Simulation summary

Q: What does RPA@r2SCAN give for monoclinic Mg2WTeO8 (space group P2, #3)?
A: The energy of mixing from MgWO4 and MgTeO4 in the P2/c structure is -1.986 meV/atom.